transition-state theory on r2SCAN+rVV10 run on individual In atom on the (100) surface of Cu (remark: this method missed its lab check on barriers; the prefactor is assumed, and may be tenfold off) finished: exchange frequency per pathway with a surface atom at 25 °C = 0.0011 s⁻¹, exchange frequency per pathway with a surface atom at 100 °C = 1.3 s⁻¹, exchange frequency per pathway with a surface atom at 250 °C = 4100 s⁻¹, exchange frequency per pathway with a surface atom at 400 °C = 360000 s⁻¹